We ran rev-vdW-DF2 on a nanosheet of titanium disulfide [P63/mmc] (number of layers: 1) and found that its mean distance to the nearest neighbour is 2.441 Å, its height between the outermost atoms is 3.018 Å and its lattice constant a is 3.323 Å.